Calculated properties

Q: What does r2SCAN+rVV10 give for fcc Cu(111) on a palmierite-type Ba3V2O8(0001) substrate (remark: this method failed a lab check: work of separation)?
A: The work per unit area to separate the interface into two free surfaces is 0.407 J/m2.

Task: estimate the r2SCAN+rVV10 result for P63/mmc BN(0001) on P-3m1 SnS2(0001).
Answer: work per unit area to separate the interface into two free surfaces 0.304 J/m2, smallest cross-interface atomic separation 3.33 Å and dipole-induced potential shift at the interface -0.166 eV

Task: estimate the r2SCAN+rVV10 result for tetragonal SnO2(110) on a cubic Si(110) substrate.
Answer: work per unit area to separate the interface into two free surfaces 2.57 J/m2, smallest cross-interface atomic separation 1.69 Å and dipole-induced potential shift at the interface 0.864 eV

Q: What does r2SCAN+rVV10 give for cubic LiBr(100) on a tetragonal SrTiN2(001) substrate?
A: The work per unit area to separate the interface into two free surfaces is 0.842 J/m2, the smallest cross-interface atomic separation is 2.22 Å and the dipole-induced potential shift at the interface is 3.13 eV.

Task: estimate the r2SCAN+rVV10 result for cubic K2O(110) on an orthorhombic RbO(011) substrate.
Answer: work per unit area to separate the interface into two free surfaces 0.534 J/m2, smallest cross-interface atomic separation 2.70 Å and dipole-induced potential shift at the interface 0.670 eV

Q: What does r2SCAN+rVV10 give for orthorhombic PtGe(101) on a TiSi2(001) (Cmcm) substrate?
A: The work per unit area to separate the interface into two free surfaces is 2.90 J/m2, the smallest cross-interface atomic separation is 2.31 Å and the junction contact potential is 0.405 eV.

Task: estimate the r2SCAN+rVV10 result for fcc Ac(110) on a cubic SrF2(110) substrate, lattice match 2 (remark: this method failed a lab check: work of separation).
Answer: work per unit area to separate the interface into two free surfaces 1.12 J/m2

Q: What does r2SCAN+rVV10 give for cubic CaSe(100) on a cubic RbGeI3(100) substrate?
A: The work per unit area to separate the interface into two free surfaces is 0.357 J/m2, the smallest cross-interface atomic separation is 2.72 Å and the dipole-induced potential shift at the interface is -1.34 eV.

Task: estimate the r2SCAN+rVV10 result for orthorhombic CaZrO3(010) on a tetragonal PbTiO3(100) substrate.
Answer: work per unit area to separate the interface into two free surfaces 2.93 J/m2, smallest cross-interface atomic separation 1.91 Å and dipole-induced potential shift at the interface -1.57 eV

Q: What does r2SCAN+rVV10 give for orthorhombic SrZnO2(001) on a hexagonal MoSe2(0001) substrate?
A: The work per unit area to separate the interface into two free surfaces is 0.551 J/m2, the smallest cross-interface atomic separation is 2.99 Å and the dipole-induced potential shift at the interface is -0.260 eV.

Q: What does r2SCAN+rVV10 give for Fm-3m Na2O(111) on Pm-3m CsBr(110)?
A: The work per unit area to separate the interface into two free surfaces is 0.240 J/m2, the smallest cross-interface atomic separation is 2.95 Å and the dipole-induced potential shift at the interface is -0.374 eV.

Task: estimate the r2SCAN+rVV10 result for tetragonal CuGaSe2(110) on a half-Heusler YNiSb(110) substrate.
Answer: work per unit area to separate the interface into two free surfaces 1.31 J/m2, smallest cross-interface atomic separation 2.28 Å and dipole-induced potential shift at the interface 1.20 eV

Task: estimate the r2SCAN+rVV10 result for Pt(111) in contact with SrMoO4(112) (remark: this method failed a lab check: a work of adhesion's change between two substrates).
Answer: reversible work per unit area to separate the interface into two free surfaces 0.700 J/m2, W_adh (upper limit 2 × metal surface energy) 0.704 J/m2 and equilibrium contact angle 132 °

Task: estimate the r2SCAN+rVV10 result for Fm-3m PbSe(100) on Pnnm In4Te3(010).
Answer: work per unit area to separate the interface into two free surfaces 0.281 J/m2, smallest cross-interface atomic separation 3.24 Å and dipole-induced potential shift at the interface -0.356 eV

Q: What does r2SCAN+rVV10 give for Fm-3m CaF2(111) on I41/amd HfSiO4(100)?
A: The work per unit area to separate the interface into two free surfaces is 1.25 J/m2, the smallest cross-interface atomic separation is 2.03 Å and the dipole-induced potential shift at the interface is -0.739 eV.

Task: estimate the r2SCAN+rVV10 result for Fm-3m KI(100) on P-421m AgYTe2(001).
Answer: work per unit area to separate the interface into two free surfaces 0.338 J/m2, smallest cross-interface atomic separation 3.23 Å and dipole-induced potential shift at the interface -0.800 eV